Calculated properties

Crystal & System & Theory & Remark & Result \\
\hline
gas-phase reaction Hf(NMe2)4(C2H4) → Hf(NMe2)4 + C2H4 & - & CCSD(T)//PBE0-D3(BJ) & not checked against measurements; a ligand is only loosely held & bond dissociation enthalpy, ΔH_298 12.5 kJ/mol \\
a-In-Ga-O (cation ratio In:Ga = 1:1) & O atom (bonded to 3 In and 1 Ga at 1.84 to 2.41 Å), pristine, quenched model 4 & r²SCAN with semicore states & such values missed their lab check; a learned potential made the glass & oxygen-17 quadrupolar coupling C_Q -2.24 MHz \\